Computed values

According to DFT (PBE), orthorhombic Hf2 O8 Ti1 Zr1 (Amm2, orthorhombic) (remark: doubtful) has a directional harmonic mean hole mass ⟨1/mh*⟩⁻¹ of 1.634 m0.

According to DFT (PBE), Pb2TiSnO6 (I4/m) (remark: doubtful) has a directional harmonic mean hole mass ⟨1/mh*⟩⁻¹ of 1.022 m0.

According to DFT (PBEsol), tetragonal Hf1 O4 Zr1 (P4/mmm, tetragonal) has a directional harmonic mean hole mass ⟨1/mh*⟩⁻¹ of 0.776 m0.

According to DFT-LDA, hexagonal Al1 B1 N1 P1 (P-6m2, hexagonal) has a directional harmonic mean hole mass ⟨1/mh*⟩⁻¹ of 0.194 m0.

According to r2SCAN+D3(BJ), trigonal Mo1 S1 Se1 (P-3m1, trigonal) has a directional harmonic mean hole mass ⟨1/mh*⟩⁻¹ of 0.790 m0.

According to DFT-LDA, cubic BaTiO3 (Pm-3m) (-0.8% biaxial strain in the (001) plane) has a directional harmonic mean hole mass ⟨1/mh*⟩⁻¹ of 1.082 m0, an energy relative to the unstrained structure of 2.051 meV per atom and a mean biaxial stress (tension positive) of -3.361 GPa.

At the PBEsol+D3(BJ) level, tetragonal Au2 Br1 I1 (I4_1md, tetragonal) shows a directional harmonic mean hole mass ⟨1/mh*⟩⁻¹ of 1.016 m0.

At the DFT (PBEsol) level, cubic Ba1 Bi1 Na1 O6 Ti1 (F-43m, cubic) (remark: doubtful) shows a directional harmonic mean hole mass ⟨1/mh*⟩⁻¹ of 1.297 m0.

According to DFT (PBEsol), trigonal Mo1 O9 W2 (P-3m1, trigonal) (remark: doubtful: the gap is so narrow that the bands may be inverted) has a directional harmonic mean hole mass ⟨1/mh*⟩⁻¹ of 1.682 m0.

According to DFT (PBEsol), trigonal Ge1 Mg4 O8 Si1 (P3m1, trigonal) (under uniaxial strain of -1.6% in the [0001] direction) has a directional harmonic mean hole mass ⟨1/mh*⟩⁻¹ of 3.348 m0, an energy relative to the unstrained structure of 2.692 meV per atom and a stress along the uniaxial loading direction (positive for tension) of -4.789 GPa.

According to PBE+D3(BJ), monoclinic Cd1 Mg1 S10 (C2/m, monoclinic) (remark: doubtful) has a directional harmonic mean hole mass ⟨1/mh*⟩⁻¹ of 0.591 m0.

At the DFT (PBEsol) level, monoclinic Pb1 Se1 Te2 Zn2 (Cm, monoclinic) shows a directional harmonic mean hole mass ⟨1/mh*⟩⁻¹ of 0.457 m0.

At the DFT (PBEsol) level, rhombohedral Cl3 Cs1 Mn1 (R-3m, rhombohedral) (remark: not the ground state; doubtful) shows a directional harmonic mean hole mass ⟨1/mh*⟩⁻¹ of 1.401 m0.

At the r2SCAN+D3(BJ) level, orthorhombic Al1 B6 N7 (Fmm2, orthorhombic) (at a pressure of 1 GPa) shows a directional harmonic mean hole mass ⟨1/mh*⟩⁻¹ of 1.138 m0.

At the PBE+D3(BJ) level, monoclinic Mg1 O8 Zn7 (Cm, monoclinic) shows a directional harmonic mean hole mass ⟨1/mh*⟩⁻¹ of 0.602 m0.

According to DFT (r2SCAN), Hf3TiO8 (Cmmm) (remark: doubtful) has a directional harmonic mean hole mass ⟨1/mh*⟩⁻¹ of 0.697 m0.